DFT results

HSE06 gives a Pd atom occupying a Ru lattice site (next to 1 Ag, 7 Al, 2 Co and 4 Ru) in intermetallic Ru3CoAgAl5 (space group Cm) (sublattice concentration 1/9) (remark: doubtful: it includes the strain energy of another functional's geometry) a substitutional energy of 0.3 eV.